Crystal & Space group & Case & Functional & Remark & Result & lab value \\
\hline
Mg$_{14}$SiPb & Amm2, #38 & - & SevenNet-l3i5 (machine-learned potential) & - & lowest optical-branch frequency at the BZ center (negative for an imaginary mode) 36.72 cm⁻¹ & - \\
orthorhombic silicon(IV) selenide & - & -1.5% isotropic strain within the (100) plane & PET-OMat-S+D3(BJ) (machine-learned potential) & - & lowest optical-branch frequency at the BZ center (negative for an imaginary mode) 60.19 cm⁻¹ & - \\
MgS (magnesium monosulfide) & P6$_3$mc, #186 & at 1.5 GPa & DFT-PBEsol & - & lowest optical-branch frequency at the BZ center (negative for an imaginary mode) 32.13 cm⁻¹; mean high-frequency relative permittivity 4.125; static refractive index n(0) averaged over directions 2.031; signed birefringence (n$_ε$ − n$_ω$) 0.007 & MgS (Fm-3m) at ambient pressure: refractive index 2.271 (at 589 nm, 298 K); MgS (rock salt, Fm-3m) at ambient pressure: electronic permittivity 5.1 \\
ordered In$_{0.5}$Al$_{0.5}$P & P-4m2, #115 & +1.6% biaxial (001) strain at constant perpendicular cell length & DFT (r2SCAN) & - & lowest optical-branch frequency at the BZ center (negative for an imaginary mode) 111.3 cm⁻¹ & - \\
ZrSnS$_4$ & - & two-dimensional crystal, in-plane uniaxial ε = +3%, ⊥ shortest lattice translation, other dimensions kept constant & DFT-PBEsol & - & lowest optical-branch frequency at the BZ center (negative for an imaginary mode) 26.09 cm⁻¹ & - \\
rhombohedral germanium(II) telluride & - & -0.8% isotropic strain within the (11-20) plane & PET-OMat-S (machine-learned potential) & - & lowest optical-branch frequency at the BZ center (negative for an imaginary mode) 92.54 cm⁻¹ & - \\
ordered Cd$_{0.5}$Zn$_{0.5}$Se$_{0.5}$Te$_{0.5}$ & R3m, #160 & -1.6% isotropic strain within the (0001) plane & Stillinger-Weber (force field) & - & lowest optical-branch frequency at the BZ center (negative for an imaginary mode) 69.07 cm⁻¹ & - \\
Ca2ZrSnO6 & P4/mmm & - & rigid-ion Morse (force field) & - & lowest optical-branch frequency at the BZ center (negative for an imaginary mode) -208.2 cm⁻¹ & - \\
Sc8InGaAl2N12 & P-1 & -4.5% biaxial strain in the (001) plane & DFT-PBE & - & lowest optical-branch frequency at the BZ center (negative for an imaginary mode) 135.2 cm⁻¹ & - \\
RuNiSi$_4$ & R-3m, #166 & - & PET-OMat-S (machine-learned potential) & - & lowest optical-branch frequency at the BZ center (negative for an imaginary mode) 85.92 cm⁻¹ & - \\
ordered Sc$_{0.5}$In$_{0.25}$Al$_{0.25}$N & Cm, #8 & at 5 GPa & DFT-PBE & - & lowest optical-branch frequency at the BZ center (negative for an imaginary mode) 150.6 cm⁻¹; mean high-frequency relative permittivity 8.616 & - \\
ordered Si$_{0.5}$Ge$_{0.5}$ & P-3m1, #164 & uniaxially strained by -1.5% along [0001] & DFT-PBEsol & - & lowest optical-branch frequency at the BZ center (negative for an imaginary mode) 58.30 cm⁻¹ & - \\
ordered In$_{1.5}$Al$_{1.5}$N$_2$P & Cm, #8 & - & PET-OMat-S (machine-learned potential) & - & lowest optical-branch frequency at the BZ center (negative for an imaginary mode) 47.94 cm⁻¹ & - \\
NbAs (niobium monoarsenide) & I4$_1$md, #109 & - & DFT (LDA) & - & lowest optical-branch frequency at the BZ center (negative for an imaginary mode) 150.6 cm⁻¹ & - \\
tetragonal perovskite barium metatitanate & - & - & DFT-PBE & doubtful & lowest optical-branch frequency at the BZ center (negative for an imaginary mode) -131.9 cm⁻¹ & - \\
AuCu$_2$ & P-3m1, #164 & -3% [0001] uniaxial strain, lateral dimensions fixed & PET-OMAD-S (machine-learned potential) & - & lowest optical-branch frequency at the BZ center (negative for an imaginary mode) 87.29 cm⁻¹ & - \\
Hf$_2$W$_2$N$_5$ & C2/m, #12 & - & PET-OMat-S (machine-learned potential) & - & lowest optical-branch frequency at the BZ center (negative for an imaginary mode) 71.51 cm⁻¹ & - \\
LaGaSc$_2$O$_6$ & R3, #146 & - & MACE-MPA-0+D3(BJ) (machine-learned potential) & - & lowest optical-branch frequency at the BZ center (negative for an imaginary mode) 119.3 cm⁻¹ & - \\
NbZrTi2Si8 & Amm2 & - & PET-MAD-S 1.6 (machine-learned potential) & - & lowest optical-branch frequency at the BZ center (negative for an imaginary mode) 154.2 cm⁻¹ & - \\
ZrSiO$_4$ (zirconium(IV) silicate) & F-43m, #216 & -1.5% isotropic strain within the (110) plane & rigid-ion Morse (force field) & - & lowest optical-branch frequency at the BZ center (negative for an imaginary mode) -30.79 cm⁻¹ & - \\
Ge3Si & P-4m2 & +2% uniaxial strain along [001], other dimensions held & PET-OMat-S (machine-learned potential) & - & lowest optical-branch frequency at the BZ center (negative for an imaginary mode) 89.76 cm⁻¹ & - \\
IrO2 & - & sheet, +1% biaxial strain in its plane & DFT-PBEsol & - & lowest optical-branch frequency at the BZ center (negative for an imaginary mode) 394.3 cm⁻¹ & - \\
trigonal Te & P3121 & +1.2% uniaxial strain along [1-100] & MACE-MPA-0+D3(BJ) (machine-learned potential) & doubtful: it relaxed to a cell whose proportions differ from the given one's by over 8% & lowest optical-branch frequency at the BZ center (negative for an imaginary mode) 67.87 cm⁻¹ & - \\
YSeH & P-6m2, #187 & uniaxially strained by +2.4% along [11-20] & DFT (LDA) & - & lowest optical-branch frequency at the BZ center (negative for an imaginary mode) 190.3 cm⁻¹ & - \\
ordered Sn$_{0.125}$Si$_{0.875}$ & Pmm2, #25 & at the lattice parameters of GeSi$_7$ & GFN1-xTB (tight binding) & - & lowest optical-branch frequency at the BZ center (negative for an imaginary mode) 55.26 cm⁻¹ & - \\
Hf3Zr2C4N & Cm & - & PET-OMat-S (machine-learned potential) & - & lowest optical-branch frequency at the BZ center (negative for an imaginary mode) 119.2 cm⁻¹ & - \\
AgSbS$_2$ (silver antimony disulfide) & R-3m, #166 & - & PBE+D3(BJ) & - & lowest optical-branch frequency at the BZ center (negative for an imaginary mode) 78.60 cm⁻¹ & - \\
Mg$_2$SiO$_4$ (dimagnesium silicate) & P-3m1, #164 & -1.5% isotropic strain within the (10-10) plane & rigid-ion Morse (force field) & - & lowest optical-branch frequency at the BZ center (negative for an imaginary mode) 115.1 cm⁻¹ & - \\
Ta$_2$CN & P-6m2, #187 & +2.4% [0001] uniaxial strain, lateral dimensions fixed & SevenNet-0 (machine-learned potential) & - & lowest optical-branch frequency at the BZ center (negative for an imaginary mode) 82.04 cm⁻¹ & - \\
PbSi3C2Ge2 & Pm & - & GFN1-xTB (tight binding) & - & lowest optical-branch frequency at the BZ center (negative for an imaginary mode) 75.47 cm⁻¹ & - \\
Al3NP2 & P3m1 & - & DFT-PBEsol & - & lowest optical-branch frequency at the BZ center (negative for an imaginary mode) 86.74 cm⁻¹ & - \\
RuCoCdAl & P4mm, #99 & - & MACE-MPA-0 (machine-learned potential) & - & lowest optical-branch frequency at the BZ center (negative for an imaginary mode) 114.7 cm⁻¹ & - \\